Simulation summary

- CuIr4Li3Si4Ti4 (P-43m, cubic): r2SCAN energy of formation -0.84 eV/atom
- BCo2 (I4/mcm, tetragonal): phonons alone in PBEsol, with the spins held in order, at 300 K phonon-limited mean free path of electrons at 300 K 8.5 nm, phonon-limited resistivity at 300 K 15.22 μΩ cm; vs lab value: resistivity 33 μΩ cm (298 K)
- CuTeSe (P3m1): r2SCAN spin polarisation of the current, negative for the minority spin 0.00 %, lowest plasma frequency of any direction 6.82 eV, highest plasma frequency of any direction 8.07 eV, resistivity times mean free path 9.1 10⁻¹⁶ Ω m², resistivity times mean free path, along the best axis 7.7 10⁻¹⁶ Ω m², resistivity times mean free path, along the worst axis 10.0 10⁻¹⁶ Ω m²
- BeCu2Se4Si (I-42m, tetragonal): HSE06 calculated band gap 1.70 eV
- CdGeIn2N4 (Pmn21, orthorhombic), temperature: 300, mass of: Ge, mass: 115.0: Boltzmann equation in r²SCAN, with Ge's mass set to 115 mean lattice thermal conductivity at 300 K by the Boltzmann equation in r2SCAN, with one element's mass changed 32.27 W/(m K), lattice thermal conductivity in its best direction at 300 K by the Boltzmann equation in r2SCAN, with one element's mass changed 34.16 W/(m K), lattice thermal conductivity in its worst direction at 300 K by the Boltzmann equation in r2SCAN, with one element's mass changed 30.00 W/(m K), ratio of the best direction's lattice thermal conductivity to the worst's at 300 K by the Boltzmann equation in r2SCAN, with one element's mass changed 1.14, mean lattice thermal conductivity with one isotope of each element at 300 K by the Boltzmann equation in r2SCAN, with one element's mass changed 33.74 W/(m K), mean width of the phonons, as a share of their frequency, at 300 K by the Boltzmann equation in r2SCAN, with one element's mass changed 0.45 %
- Li2N4SSi (I-4, tetragonal), temperature: 300: Boltzmann equation in r²SCAN mean lattice thermal conductivity in r2SCAN at 300 K 36.6 W/(m K), lattice thermal conductivity in its worst direction at 300 K by the Boltzmann equation in r2SCAN 34.38 W/(m K), ratio of the best direction's lattice thermal conductivity to the worst's at 300 K by the Boltzmann equation in r2SCAN 1.19, mean width of the phonons, as a share of their frequency, at 300 K by the Boltzmann equation in r2SCAN 0.57 %, share of the lattice thermal conductivity that is tunnelling between modes at 300 K by the Boltzmann equation in r2SCAN 0.63 %
- ZnGaGeN3 (Cm): a fit to the RPA's screening (on r²SCAN's bands) inverse range of the screening 1.43 Å⁻¹
- CrFeO3 (R3c, rhombohedral), temperature: 300: HSE06 (remark: without scattering by spins) lattice thermal conductivity in its best direction at 300 K by the Boltzmann equation in HSE06 21.81 W/(m K), mean lattice thermal conductivity with one isotope of each element at 300 K by the Boltzmann equation in HSE06 20.60 W/(m K), lattice thermal conductivity along a at 300 K by the Boltzmann equation in HSE06 19.85 W/(m K), lattice thermal conductivity along b at 300 K by the Boltzmann equation in HSE06 19.85 W/(m K), lattice thermal conductivity along c at 300 K by the Boltzmann equation in HSE06 21.81 W/(m K)
- CuLi2S2Se2V (Cmm2, orthorhombic): r2SCAN shear modulus 9 GPa, Young's modulus 22 GPa
- Cs3CuO2 (P41212, tetragonal): r²SCAN+U calculated least direct gap 2.27 eV
- O8Sc4Ti (Amm2, orthorhombic), (010) facet: LDA surface energy 1.04 J/m2
- O2Sn (Pnma, orthorhombic): r2SCAN density 6.34 g/cm³, energy above competing phases 100 meV/atom, cohesive energy 4.75 eV/atom; vs lab value: O2Sn (tetragonal, P42/mnm): density 6950 kg/m³ (293 K), cohesive energy 1370 kJ/mol (atomization energy at 0 K)